DB_Ge (Ge2O back-bond configuration) with added H near the GeO2/Ge(001) interface, 0.8 Å into the Ge from interface 1 | r²SCAN (remark: one site in one model; a lower structure may be missing; not checked against measurements) | hydrogen binding energy at εF = ε_VBM(Ge), taking interstitial H at a depth of 6.3 Å in Ge as the reference (positive when binding is favourable) 2.02 eV | binding energy Eb vs. H_i located 6.3 Å into the Ge (EF at mid-gap of Ge, positive = bound) 2.07 eV | binding energy with respect to the hydrogen interstitial 6.3 Å deep in the germanium (positive when bound) for a Fermi level at the germanium conduction band edge 1.87 eV
SnF4(001) slab, ligand transfer F* + Ga(CH3)3 → CH3* + GaF(CH3)2, which hands CH3 to a top Sn atom (originally bonded to 6 F), 1.65 nm² cell | transition-state theory on HSE06-D3(BJ)//r2SCAN+rVV10 (remark: r2SCAN+rVV10 missed its lab check on barriers; its electronic state is in doubt) | base-10 logarithm of the forward rate constant in s⁻¹ at 150 °C, with the adsorbed state as the initial state 5.6 | base-10 logarithm of the forward rate constant in s⁻¹ at 250 °C, with the adsorbed state as the initial state 6.7 | base-10 logarithm of the forward rate constant in s⁻¹ at 350 °C, with the adsorbed state as the initial state 7.4
a-HfO2 on a-SiO2, Si atom (bonded to 4 O at 1.61 to 1.67 Å; 3.8 Å from the defect's centre; 0.8 Å into the amorphous SiO2 from the interface) at interstitial O (charge +2; 1.8 Å into the amorphous HfO2 from the interface) in a stack | PBEsol ΔSCF on HSE06 geometries (remark: atoms' shifts narrowly missed their lab check; one small model of the interface; includes a wider rearrangement of the stack; atoms move off their sites; the frozen core made Si's shifts 12% too large in test molecules) | Si 2p CLS vs. the same atom with the defect absent 0.59 eV | initial-state Si 2p binding energy shift relative to the same atom in the defect-free structure 0.58 eV | final-state component of the Si 2p CLS vs. the same atom in the defect-free cell 0.01 eV
hydrogen-covered germanium (110) surface, reaction GeH3SiH3(g) + H* → GeH3* + SiH4(g) (exchange with a surface group; the molecule's Ge atom gives one of its own H atoms to the leaving group, and takes the surface's) at a surface Ge atom, 1.36 nm² cell | HSE06-D3(BJ)//r2SCAN+rVV10 (remark: not checked against measurements) | precursor-state adsorption energy before reaction (negative = bound) -0.36 eV | E(separated products) − E(separated reactants) -0.46 eV | reaction energy ΔE, separated reactants → adsorbed products (before desorption) -0.68 eV | energy cost of desorbing the gaseous product from the surface 0.22 eV
monoclinic ZrO2, defect pair of the O self-interstitial and substitutional Si on the Zr site (O_i–Si_Zr), charge -1, spin 1/2, about C1 symmetry, nucleus: O with 1 Si at 1.63 Å and 1 Zr at 2.26 Å, part of the defect and with the most spin | HSE06 (remark: this charge is never the stable one) | p contribution to the site's PAW-sphere spin magnetisation 0.408 electrons
non-crystalline Ga-Zn oxide of metal composition Ga:Zn = 1:1, O atom (bonded to 1 Ga and 2 Zn; 3.39 Å from the defect) at interstitial H (charge +1; as a hydroxyl; nearest metals Ga at 2.4 Å, Zn at 2.6 Å, Ga at 3.2 Å, Zn at 3.4 Å and Zn at 3.6 Å) | LAK on r2SCAN geometries (remark: such values missed their lab check; a learned potential made the glass; includes a lasting rearrangement of the glass) | electric quadrupole coupling constant C_Q of the O-17 nucleus 3.63 MHz
AlN (P63mc) at a doping level of 1.3×10²¹ cm⁻³ (2.78% substitution of N by Se), periodic array of neutral dopants, at the undoped r2SCAN lattice, site symmetry m, no spin-orbit coupling | HSE06 on r2SCAN geometries (remark: not checked against measurements) | doping-induced shift of the lowest level of the split valence band edge (majority spin) -0.547 eV | spectral weight of the lowest level of the split valence band edge (majority spin) 11 % | shift of the second-lowest majority-spin VBM-derived level upon doping 0.045 eV | majority-spin spectral weight of the second-lowest level of the split valence band edge 85 %
[Ti(C6H4O2)2(OH)(H2O)]⁻(aq), octahedral, singlet, ligand bound by 4 phenolic O; ligand, in any protonation state: catecholate | B3LYP-D4/C-PCM with 12 explicit outer waters | average of the Ti–O(Ar) bond lengths 1.987 Å | d_avg(Ti–OH) 1.838 Å | mean Ti–O(water) bond distance 2.085 Å | H-bond count with outer waters (solute as donor) 3 | number of HOH···solute hydrogen bonds from the outer waters 6
a-In–Ga–Zn–O with cation ratio In:Ga:Zn = 1:1:4, O atom (neighbours Zn at 1.89 Å (which has 3 O), Zn at 1.99 Å (4 O), In at 2.22 Å (4 O), In at 2.35 Å (6 O); 2.11 Å from the defect) at an O vacancy with one H 3.6 Å away (charge 0; as H on metal; the missing O was bonded to 2 In and 2 Zn; the metals nearest to the vacant site are In at 1.9 Å, In at 2.2 Å, Zn at 2.3 Å, Zn at 2.5 Å and In at 3.5 Å) | r²SCAN (remark: a learned potential made the glass; it may ionize in a larger cell; this form is never the stable one in HSE06) | s-orbital spin population in the atom's PAW sphere 0.005 electrons | p spin population ρp inside the atom's PAW sphere 0.062 electrons
alpha-quartz SiO2 in P3221, no. 154, defect pair of substitutional Zr on the Si site and substitutional Zr on the Si site (Zr_Si–Zr_Si), in its lowest form at each charge | DD-r2SCAN (remark: the pair may not be bound; not checked against measurements) | algebraically smallest eigenvalue of Pij, the elastic dipole tensor, in the 0 charge state (positive if the crystal expands) 5.0 eV | second-largest principal component of the elastic dipole tensor for charge state 0 (positive if the defect expands the lattice) 5.9 eV | elastic dipole tensor, max. principal value (q = 0, > 0 for expansion) 16.8 eV
hexagonal N6 Ta5 in P63/mcm, no. 193, substitutional Ru on the N site (Ru_N) | RPBE on r2SCAN geometries (remark: not checked against measurements) | dissolution energy of Ru with bulk Ru and N2 as reference states 3.78 eV
cyclo[CH2CH2CH2CH2CH2CH]* → cyclo[CH2CH2CH2CH2CHCH]* + H* step on C54-TiSi2(131) (Si/Ti termination, axes a < b < c) | rev-vdW-DF2 (remark: this method missed its lab check) | activation energy (Ea) relative to the adsorbed reactant state 0.78 eV